wurtzite-type AlN with calcium substituted on 12.5% and zirconium on 12.5% of the cation sites, no applied stress, one SQS realization with cell contents Al$_{36}$Ca$_{6}$Zr$_{6}$N$_{48}$, uniformly poled (one domain) / r²SCAN+rVV10 (remark: not checked against measurements) / e33 piezoelectric coefficient 2.00 C m⁻² / e31 piezoelectric coefficient -0.68 C m⁻² / e15 piezoelectric coefficient -0.30 C m⁻² / e31,f -1.66 C m⁻²
a-Si$_{3}$N$_{4}$ with 4.3 NH$_{2}$/nm² and 4.3 NH/nm², reaction Mo(CO)6 → MoC6O6(NH2)* (in which the surface's Si-N bond parts, with what it took from the surface in brackets) at a full inhibitor layer of butanoic acid (bound by nPrCOOH + NH2* → C4H7O2* + NH3; 4.3 per nm²), 1.16 nm² supercell, gas pressure 10 Pa / transition-state theory on HSE06-D3(BJ)//r²SCAN+rVV10 (remark: not checked against measurements; an unconfirmed saddle; its edge-sharing tetrahedra may be unusually reactive; one patch of a glass that a learned potential made; the product can fall back, so it assumes a further step that takes 1 s; the slab has a lower form; with estimated vibrations) / log10 of the net rate per site in s⁻¹ at 150 °C, for this reaction in the absence of competing ones -23.7 / log10 of the net rate per site in s⁻¹ at 250 °C, for this reaction in the absence of competing ones -19.9 / log10 of the net rate per site in s⁻¹ at 350 °C, for this reaction in the absence of competing ones -18.8